DFT results

- hydroxylated m-HfO2(-111) (2.3 terminal OH/nm², 2.3 bridging OH/nm²), reaction O-H* + HfCp(NMe2)3 → O-Hf(C5H5)(NMe2)2* + HNMe2 (HfCp(NMe2)3 = (cyclopentadienyl)tris(dimethylamido)hafnium), 1.31 nm² supercell, gas pressure 10 Pa: transition-state theory on HSE06-D3(BJ)//r2SCAN+rVV10 (remark: not checked against measurements) Arrhenius activation energy for desorption of the gaseous product at 250 °C 0.59 eV, log10 of the desorption rate constant of the gaseous product in s⁻¹ at 250 °C 12.9